Computed values

We ran r2SCAN meta-GGA on a Ga atom (bonded to 4 O; 3.94 Å from the defect) at an O vacancy holding two H (charge 0; as two H on metals; the missing O was bonded to 1 Ga and 2 Zn; nearest metals Ga at 1.8 Å, Zn at 2.0 Å, Zn at 2.8 Å, In at 2.9 Å and Ga at 3.7 Å) in amorphous InGaZnO4 of low density (4.75 g/cm³) (remark: not checked against measurements; a learned potential made the glass; with the core hole its sign may differ) and found that its initial-state Ga 1s binding-energy shift (relative to its element's mean in the defect-free film) is -0.02 eV and its initial-state Ga 1s binding-energy shift (relative to the same atom without the defect) is -0.24 eV.